Simulation summary

We ran r2SCAN+U on TlCuO (space group I41/acd) and found that its bulk modulus B is 35 GPa. When Sc5Si2S3 (space group Cmmm) is calculated with r²SCAN, the density ρ is 3.50 g/cm^3, the decomposition energy (negative if stable) is 2 meV atom⁻¹, the atomisation energy per atom is 5.46 eV/atom and the DOS at the Fermi level is 0.40 per eV per atom. We ran r²SCAN on Mg2ScNbO6 (space group No. 146) and found that its formation enthalpy is -3.2 eV/atom. When pyrite-type CdSe2 is calculated with r2SCAN+rVV10, the net magnetization is 0.0 Bohr magnetons per atom. When AgNiCoO4 (space group No. 11) is calculated with HSE, the computed band gap is 1.9 eV. When SnW2O8 (space group No. 13) is calculated with HSE, the κ_ph(300 K) along a from HSE06 Boltzmann transport calculations is 9.86 W/m·K, the HSE06 phonon thermal conductivity in the b direction at 300 K from Boltzmann transport theory is 7.66 W/m·K, the component of the lattice thermal conductivity tensor along c at 300 K (DFT-HSE06, BTE) is 10.22 W/m·K, the phonon mean free path at 50% cumulative lattice thermal conductivity at 300 K (BTE, HSE06) is 95.0 nm, the isotropic average of κ_l at 300 K in the absence of isotopic disorder (HSE06 Boltzmann transport calculation) is 8.95 W/m·K and the 4-phonon scattering normalised by total scattering for heat-transporting modes at 300 K (phonon Boltzmann equation, HSE06 hybrid DFT) is 3.7 %. We ran r²SCAN on the (0001) surface of GeSi3 (space group R-3m) and found that its surface energy is 1.5 J/m². When SnGeS2 (space group No. 11) (temperature: 600, bands: hse06, carriers: electrons, doping: 19) is calculated with AMSET without the carriers' screening of phonons (r2SCAN's bands fitted to HSE06's, with spin-orbit coupling), the μ_n at 600 K from AMSET is 40 cm²/Vs, the electron mobility μ_e at 600 K along the second-highest-mobility axis (AMSET) is 45 cm²/Vs, the POP share of the total electron scattering rate at 600 K (pure crystal) is 95 %, the polar optical phonon scattering rate of electrons in the pure crystal at 600 K is 98.8 per ps, the μ_n from AMSET at 600 K and 10¹⁹ electrons/cm³ is 37 cm²/Vs and the electrical conductivity σ calculated with AMSET for 10¹⁹ cm⁻³ electron doping at 600 K is 59 S/cm. When MnPdO4 (space group Fdd2) (gap: HSE06, wavelength: 193, thickness: 500) is calculated with r2SCAN+U with independent particles and HSE06's gap, where absorption reaches 1 per μm (remark: by direct transitions alone, 0.32 eV above the indirect gap), the absorption onset (α = 1 μm⁻¹) is 1.92 eV. When the (2 1 0) surface of SOF2 (space group No. 31) is calculated with r2SCAN+rVV10, the surface energy is 0.1 J/m². We ran HSE on LiLuO2 (space group No. 141) and found that its net magnetization is 0.0 Bohr magnetons per atom. When Bi7Te (space group Pnnm) (wavelength: 633, thickness: 10) is calculated with r2SCAN+rVV10, the ⟨σ_abs⟩/V over the 400–700 nm band for a small sphere in H₂O is 7.3 μm² per μm³, the ⟨σ_abs⟩/V over the 700–1350 nm band for a small sphere in H₂O is 1.7 μm² per μm³ and the imaginary part of the interband dielectric function averaged over 800–2500 nm is 72.6.